Calculated properties

crystal, space group, case, method, theoretical E_gap [eV]
ScIn2Te4, C2/m, -, r2SCAN+D3(BJ), 0.00
monoclinic VWO5, "C2/c, #15", -, HSE, 0.00
Rb2CaBr4, C2/m, "(110) surface, 8.2 Å film", HSE, 5.25
tetragonal Fe2PtPdNi2, "P4/mmm, #123", "(110) surface, 11.1-Å-thick slab", GGA-PBEsol, 0.00